Calculated properties

- Ag2MgSnTe4 (I-4, #82): HSE06 + SOC intrinsic carrier density at 600 K 3.2e+15 cm^-3, intrinsic carrier density at 900 K 1.6e+17 cm^-3
- monoclinic LaS2: HSE06 + SOC intrinsic carrier density at 900 K 2e+16 cm^-3
- AuGeHo (P6_3mc, #186): HSE intrinsic carrier density at room temperature 1.4e+20 cm^-3, intrinsic carrier density at 600 K 1.8e+20 cm^-3, intrinsic carrier density at 900 K 2.3e+20 cm^-3
- AlBiS5Sr2 (Cmc2_1, #36): r2SCAN + SOC intrinsic carrier density at 900 K 1.9e+15 cm^-3
- GaP3Sr3 (Cmce, #64): HSE06 + SOC intrinsic carrier density at 900 K 1.7e+16 cm^-3
- Bi2CaO5 (Cmcm, #63): HSE06 + SOC intrinsic carrier density at room temperature 4.3e+21 cm^-3, intrinsic carrier density at 600 K 4.3e+21 cm^-3, intrinsic carrier density at 900 K 4.3e+21 cm^-3
- As4HfPd4Zr2 (Pm, #6): r2SCAN + SOC (remark: The undoped crystal's own electrons and holes change the coefficient by 10 μV/K or more up to 10²⁰ per cm³ at 300 K, up to 10²¹ at 600 K and up to 10²¹ at 900 K, and the second set's often at heavier doping and lower temperature too. Those values, of which some even have their sign reversed, hang on the overlap, and on giving electrons and holes the same relaxation time. r2SCAN can close a real gap. HSE06 gives these bands no gap) intrinsic carrier density at room temperature 2.3e+20 cm^-3, intrinsic carrier density at 600 K 2.9e+20 cm^-3, intrinsic carrier density at 900 K 4.1e+20 cm^-3
- BaCaSi (Pnma, #62): HSE06 + SOC intrinsic carrier density at 600 K 1.1e+17 cm^-3, intrinsic carrier density at 900 K 2e+18 cm^-3